r²SCAN+rVV10 run on T-phase (P42/nmc) ZrO2 (101) film with 8 layers of metal ions and vacuum on both sides, Miller indices refer to a 3.6 × 3.6 × 5.2 Å cell, 4 O per 45 Å² cell on each surface replaced by 2 F each (remark: not checked against measurements; it may have no barrier to the lower form; only metastable) finished: average net cation charge from Bader analysis in cation layer 7, counted from the termination with the higher vacuum level = 2.69 e, average net cation charge from Bader analysis in cation layer 8, counted from the termination with the higher vacuum level = 2.74 e
rev-vdW-DF2//r²SCAN+rVV10 run on B2H6 on the bare p(2×2)-reconstructed Si(100) surface with buckled dimers, molecular adsorption, coverage 0.85 nm⁻² (remark: the same calculation in r2SCAN+rVV10 missed its lab check; at best metastable, as a reacted form is lower in r2SCAN+rVV10) finished: E_ads (negative for stable adsorption) = -0.40 eV